[r2SCAN+rVV10] free-standing (010) slab of polar orthorhombic (Pca21) HfO2 with 6 cation layers, polar axis [001], NH3-covered surfaces (1 NH3/26 Å² each) (remark: not checked against measurements): (d_1,2 − d_bulk)/d_bulk for cation planes numbered from the surface (mean over both sides of the slab) = -2.9 %, (d_2,3 − d_bulk)/d_bulk for cation planes numbered from the surface (mean over both sides of the slab) = 0.2 %, (d_3,4 − d_bulk)/d_bulk for cation planes numbered from the surface (mean over both sides of the slab) = -0.6 %
[CCSD(T)//ωB97X-D3(BJ)] gaseous TeMePh, name: methyl(phenyl)tellurium (remark: not checked against measurements): IE_v = 7.52 eV, adiabatic IE = 7.50 eV
[PBEsol] Bi monomer on Ru(10-10) (remark: the same calculation in r2SCAN+rVV10 missed its lab check on metal adatoms): E_ad, free-atom reference (negative for exothermic adsorption) = -5.136 eV
[r2SCAN] Si0.5Ge0.5(100)-(2×1), with one H on each dimer atom, then modified (added O: 13.1 per nm²), recoil ejection of H from the surface, kick along the outward normal to the H atom, which has 1 H-O bond to the surface and is outermost, 1.22 nm² cell at 0 K (remark: not checked against measurements): energy required to fully detach neutral H without re-optimisation of any atomic positions = 5.22 eV